Calculated properties

[r2SCAN+rVV10] α-cristobalite SiO2(101) surface with 4.9 single silanol groups per nm², O atom (in C9H17N2O3Zr; bonded to C and O; accepting an H bond from O) of the adsorbed product of the step O-Zr(C5H5)(NMe2)2* + O3 → O-Zr(C5H5)(NMe2)(NMeCH2-OOOH)* (earlier: ZrCp(NMe2)3 binds at O-H and loses NMe2 as HNMe2), 0.61 nm⁻² coverage (remark: the product may have lower forms): bonded O–C distance = 1.45 Å, oxygen–oxygen bond length = 1.47 Å, d(H···A) of the H-bond accepted from O = 1.78 Å, height z (z = 0 at the top heavy atom of the adsorbate-free surface) = 1.9 Å